* Mg-W co-doped wurtzite GaN with 12.5% Mg and 4.17% W on the cation sites, zero pressure, one Ga40Mg6W2N48 SQS: hybrid DFT (HSE06) (remark: not checked against measurements) squared thickness-mode coupling factor k_t² 2.3 %
* phosphorus vacancy near the heterointerface of pseudomorphic In0.5Ga0.5As grown on InP(001), 2.3 Å deep in InP, measured from interface 1: HISS (remark: one site in one model; shallow levels aren't counted) preferred charge state in the p-type limit (Fermi level at the In0.5Ga0.5As VBM) 1 e, q (EF at In0.5Ga0.5As CBM) -1 e
* Y2Si2O7 in non-crystalline form, one H2O molecule, at one cell's bottleneck, in a ring of 4 Y, 3 Si and 7 O atoms, centred 1.3 Å from the nearest atom of the undisturbed glass, closest contact H to O 1.39 Å: transition-state theory on r2SCAN+rVV10 (remark: not checked against measurements; a learned potential made the glass; bonds of the glass change; may hold only below about 10^-6 Pa; for the intact gas, which may also react with the glass; one of the path's saddles is unconfirmed, so the barrier may be too low; a lower path may be missing; the top is approximate, as no saddle converged; uncertain by an order of magnitude or more; a real film may be far more permeable) base-10 logarithm of the gas permeability of that cell in mol/(m·s·Pa) at 25 °C in the dilute limit -32.4
* P penetration into TiSi(210) (Si/Ti termination), axes b < c < a, 1.0 P atoms/nm², from its most stable site on the surface to that up to 2.15 Å deep: r2SCAN+rVV10 on rescaled rev-vdW-DF2 geometries (remark: not checked against measurements; a lower route may have been missed; the saddle leads to a state with a displaced host atom) effective barrier for the overall process, ZPE not included 3.11 eV
* SiF3-NHSiH3 + H2O reaction in aqueous solution (Si–N cleavage, silicon nitride cluster model), associative reaction in pure water with 6 more waters included explicitly: PBE0-D3(BJ)/SMD//B3LYP-D4 (remark: this method missed its lab check; no saddle was found, so a constrained structure stands in for it) TS3 free energy vs. free reactants (Si-N bond rupture, 25 °C) -7.0 kJ mol⁻¹
* substitutional S on the Se sublattice next to an adjacent V_Se in the same Se sublayer of unsupported monolayer 2H-WSe2: hybrid DFT (HSE06) (remark: a lower bound, as the guest's own compounds aren't counted; not checked against measurements) neutral defect formation energy under W-rich conditions, with μ_S referenced to α-S 0.59 eV, neutral defect formation energy under Se-rich conditions, with μ_S referenced to α-S 2.53 eV
* low quartz (O2Si), N substitutional on O neighboring an interstitial F atom (N_O–F_i), net spin moment: 1 μB for charge -1, 0 μB for charge -2: hybrid DFT (HSE06) (remark: it has rearranged away from the named sites; the pair isn't bound at some charges; such energies were too low in their lab check) photon energy of vertical emission on electron capture at charge -1, if radiative 0.63 eV, vertical defect-to-conduction-band transition energy, initial charge -2 4.68 eV, vertical emission energy for recombination of a valence band hole with the defect in charge state -2 3.15 eV, vertical hole photoionization energy of the defect in charge state -1 7.19 eV
* NiSi (Pnma), Al-C pair (Al on Si's site and C off-centre on a vacant Ni site), MnP-type structure, 96-site supercell, pair separation 4.11 Å, ideal site separation 4.09 Å, 1 shared host neighbour(s), C coordinated by 4 Si and 1 Ni: PBEsol on rescaled r2SCAN geometries (remark: not checked against measurements; may include binding to the vacancy beside C; the interaction reaches far, so further shells and periodic images may matter) Eb (positive if bound) 0.080 eV
* association complex formed by Al(C2H5)Cl2 and Zn(C2H5)2 in the gas phase before they exchange ligands to yield Al(C2H5)2Cl and Zn(C2H5)Cl, singlet state: ωB97M-V//ωB97X-D3(BJ) (remark: not checked against measurements) relative enthalpy ΔH at 298 K (isolated reactants taken as zero) -29.6 kJ mol⁻¹
* the reaction HCOOH* → HCO* + OH* on Rh(211) precovered with 1.7 (MeCp) per nm², 1.78 nm² cell: harmonic transition-state theory on RPBE//rev-vdW-DF2 (remark: the layer rearranges into a lower form than its reference; the layer has a lower arrangement that the search missed) log10 of the backward rate constant in site⁻¹ s⁻¹ at 300 °C and unit coverages 3.6
* AlSb (F-43m), vanadium substitutional on Al: r2SCAN+rVV10 with HSE06 band edges (remark: this method missed its lab check on levels) zero-phonon line energy E_ZPL for capture of a hole by the defect with charge -1 1.22 eV, relaxation energy E_rel (hole capture, initial charge -1) 0.15 eV, average phonon energy for hole capture in charge state -1 23 meV, lower-bound Huang-Rhys factor for capture of a hole by the defect with charge -1 6.4, classical barrier for nonradiative hole capture in charge state -1 1.89 eV, free-to-bound emission linewidth at room temperature (hole capture in charge state -1) 0.21 eV
* MgF2(110) facet, ligand transfer F* + HCOOH → HCOO* + HF, which hands HCOO to a top Mg atom (originally bonded to 5 F), lateral cell area of 1.58 nm²: r2SCAN+rVV10 (remark: this method missed its lab check on barriers; a lower path may exist) activation energy from the adsorbed state 1.20 eV, transition state energy with respect to the separated reactants -0.37 eV, transition-state energy relative to the adsorbed products 1.31 eV, overall activation energy with desorption included, taken as the largest climb from any state to a later one 1.29 eV